| crystal | symmetry | method | V/N [A^3/atom] |
|---|---|---|---|
| Ru₂O₆S | P2/c | r2SCAN+rVV10 | 12.8 |